Computed values

Calculations on interstitial O at the Σ5 (210)[001] symmetric tilt grain boundary in rock-salt TiN (one solute atom per 0.80 nm²) with r2SCAN (remark: not checked against measurements) yield a segregation energy from an interstitial site in bulk TiN (negative if bound) (most stable site) of -5.43 eV.